Computed values

| formula | space group | system | method | calculated minimum direct energy gap [eV] | observed |
|---|---|---|---|---|---|
| C48H20Cl4 | P-1 | - | DD-r2SCANH | 3.511 | - |
| ScSCl | Pmmn | - | B1WC | 3.136 | - |
| CdPb4S4Se | R3m | - | TPSS | 0.585 | - |
| CdAgCuSiSe$_{2}$Te$_{2}$ | No. 5 | on the lattice of CuAgZnSiSe2Te2 | r²SCAN | 0.672 | - |
| Au4AlGa3O8 | P1 | - | HSE12 | 1.371 | - |
| SrTiO3 | I4/m | -1% biaxial strain in the (001) plane | WC | 2.861 | unstrained SrTiO3 (cubic perovskite): smallest direct gap = 3.75 eV (298 K, Gamma-Gamma) |
| Ca5Bi2OSe | P4/mmm | - | r²SCAN | 1.255 | - |
| CrAgKO$_{4}$ | No. 82 | - | HSE | 3.474 | - |